Calculated properties

## monoclinic zirconium oxide [P2_1/c, monoclinic], Si-H pair (Si_Zr–H_i), charge 0, spin 1/2, about C1 symmetry, nucleus: O with 1 Si at 1.64 Å and 2 Zr at 2.16 to 2.17 Å, 1.64 Å from the atom with the most spin
HSE06 hybrid DFT results
remark: this charge is never the stable one
isotropic ¹⁷O hyperfine coupling a: -14.0 MHz
axial ¹⁷O hyperfine coupling b (A∥ = a + 2b): -6.24 MHz
quadrupole coupling eQVzz/h of ¹⁷O: 2.47 MHz
field-gradient asymmetry η: 0.81
net spin on the atom (in its Voronoi cell): 0.033 electrons
net s spin on the atom (in its PAW sphere): 0.002 electrons

## HfO2 (hafnium dioxide) [Pca2_1, orthorhombic], F-Y pair (F_O–Y_Hf), charge +1, spin 1/2, on the O site with 3 Hf at a mean 2.10 Å, about C1 symmetry, nucleus: O with 3 Hf at 2.04 to 2.28 Å, 2.39 Å from the atom with the most spin
PBEsol on HSE06 geometries results
remark: the electron may be partly the host's own
isotropic ¹⁷O hyperfine coupling a: -19.8 MHz
axial ¹⁷O hyperfine coupling b (A∥ = a + 2b): -40.1 MHz
quadrupole coupling eQVzz/h of ¹⁷O: -3.73 MHz
net spin on the atom (in its Voronoi cell): 0.259 electrons

## beta-gallia, Fe-Li pair (Fe_Ga–Li_Ga), charge -1, spin 2, on the Ga site with 4 O at a mean 1.84 Å and the Ga site with 6 O at a mean 2.00 Å, about C1 symmetry, nucleus: O with 2 Ga at 1.84 to 1.85 Å and 1 Fe at 1.93 Å, 1.93 Å from the atom with the most spin
DD-PBE0 on HSE06 geometries results
isotropic ¹⁷O hyperfine coupling a: -15.2 MHz
axial ¹⁷O hyperfine coupling b (A∥ = a + 2b): 1.68 MHz
quadrupole coupling eQVzz/h of ¹⁷O: 6.61 MHz
net spin on the atom (in its Voronoi cell): 0.072 electrons

## rutile germanium oxide, Rh replacing Ge, charge +1, spin 1, about D2h symmetry, nucleus: O with 2 Ge at 1.90 to 1.91 Å and 1 Rh at 1.92 Å, 1.92 Å from the atom with the most spin, mean of 2 alike
DD-PBE0 on HSE06 geometries results
isotropic ¹⁷O hyperfine coupling a: -3.09 MHz
axial ¹⁷O hyperfine coupling b (A∥ = a + 2b): -7.50 MHz
quadrupole coupling eQVzz/h of ¹⁷O: 7.17 MHz
net spin on the atom (in its Voronoi cell): 0.104 electrons

## α-Al2O3 [R-3c], C on O's site next to Ga on Al's site, charge -1, spin 1/2, about C1 symmetry, nucleus: O with 4 Al at 1.86 to 1.96 Å, 2.7 Å from the atom with the most spin, mean of 2 alike
r2SCAN on HSE06 geometries results
remark: in a test radical the isotropic part was over 25% off the all-electron value
isotropic ¹⁷O hyperfine coupling a: -32.6 MHz
axial ¹⁷O hyperfine coupling b (A∥ = a + 2b): -6.38 MHz

## α-quartz silicon(IV) oxide, Al-S pair (Al_Si–S_O), charge +2, spin 1/2, about C1 symmetry, nucleus: O with 2 Si at 1.59 to 1.64 Å, 3.9 Å from the atom with the most spin
DD-PBE0 on HSE06 geometries results
isotropic ¹⁷O hyperfine coupling a: -2.81 MHz
axial ¹⁷O hyperfine coupling b (A∥ = a + 2b): -0.59 MHz
quadrupole coupling eQVzz/h of ¹⁷O: -5.79 MHz
net spin on the atom (in its Voronoi cell): 0.003 electrons

## MgO (magnesium monoxide), B-Sc pair (B_Mg–Sc_Mg), charge +1, spin 1/2, about Cs symmetry, nucleus: O with 6 Mg at 2.09 to 2.12 Å, 2.99 Å from the atom with the most spin
r2SCAN on HSE06 geometries results
remark: in a test radical the isotropic part was over 25% off the all-electron value
isotropic ¹⁷O hyperfine coupling a: -8.29 MHz
axial ¹⁷O hyperfine coupling b (A∥ = a + 2b): -0.35 MHz

## HfZrO4 (hafnium zirconate) [Pc, monoclinic], Al-La pair (Al_Hf–La_Hf), polar orthorhombic phase, Hf and Zr in alternate (001) planes, charge -1, spin 1/2, about C1 symmetry, nucleus: O with 1 Al at 2.00 Å, 1 Hf at 2.08 Å, 1 O at 2.20 Å and 1 Zr at 2.22 Å, 2.2 Å from the atom with the most spin
DD-PBE0 on HSE06 geometries results
remark: this charge is never the stable one
isotropic ¹⁷O hyperfine coupling a: -65.4 MHz
axial ¹⁷O hyperfine coupling b (A∥ = a + 2b): -58.4 MHz
quadrupole coupling eQVzz/h of ¹⁷O: -4.83 MHz
net spin on the atom (in its Voronoi cell): 0.358 electrons